Cu [No. 225], Zr_Cu-N_i pair, 4.11 Å pair in a 108-site cell, 1 host atom common to both first shells, N–Cu coordination number 6 by RPBE on rescaled r²SCAN geometries (remark: not checked against measurements; may not be converged with the k-mesh) -> E_bind (> 0 attractive, < 0 repulsive) 0.027 eV
Al [No. 225], Ti on one Al site paired with F displaced from the center of a second, vacant Al site, separated by 4.97 Å, their lattice sites by 3.99 Å, no host atom adjacent to both, 3 Al around F, 108-site supercell by r2SCAN meta-GGA (remark: this method missed its lab check on indium's pairs in Cu and Ag; may include binding to the vacancy beside F; the interaction reaches far, so further shells and periodic images may matter; may not be converged with the k-mesh) -> E_bind (> 0 attractive, < 0 repulsive) 0.094 eV
single Ag atom on freestanding GaSe monolayer with one Se vacancy in the top Se layer by r²SCAN+rVV10 (remark: this method missed its lab check) -> E_ads at the most favorable site, referenced to the isolated atom, positive for binding 2.40 eV, transition-state energy for penetration relative to the free atom -0.45 eV, energy at the most stable site relative to bulk Ag 0.77 eV, relative energy of the pass-through transition state (zero: Ag atom in its bulk) 2.71 eV, relative energy of the deepest site (zero: adatom on pristine sheet) -1.76 eV, energy change from an adatom on the pristine sheet to the transition state for crossing the sheet 0.19 eV